Computed values

Task: estimate the PBE result for spinel GeFe2O4 (at 6 GPa).
Answer: unit-cell parameter a 8.363 Å, density 5.639 g/cm3, average distance from each atom to its closest neighbor 1.878 Å, minimum first-shell distance around O 1.788 Å, largest O–ligand distance in the first coordination shell 1.788 Å and ΔV/V_0 -3.162 %
In experiments on GeFe2O4 (spinel, Fd-3m) at ambient pressure, a = 8.411 Å (normal spinel) and the density is 5.55 g/cm³.

Q: What does PBEsol give for MgCd2ZnO4 (Pm) ((001) plane strained biaxially by +1.2%)?
A: The unit-cell parameter a is 5.334 Å, the lattice constant b is 3.446 Å, the c lattice constant is 6.041 Å, the density is 5.661 g/cm3, the average distance from each atom to its closest neighbor is 2.024 Å and the minimum first-shell distance around O is 1.958 Å.

Q: What does PBEsol give for MgCd5O6 (P31m)?
A: The unit-cell parameter a is 6.153 Å, the c lattice constant is 5.598 Å, the density is 6.174 g/cm3 and the average distance from each atom to its closest neighbor is 2.094 Å.

Task: estimate the PBEsol result for Cr2AlNbSe6 (R3).
Answer: unit-cell parameter a 6.356 Å, c lattice constant 16.80 Å, density 5.912 g/cm3 and average distance from each atom to its closest neighbor 2.494 Å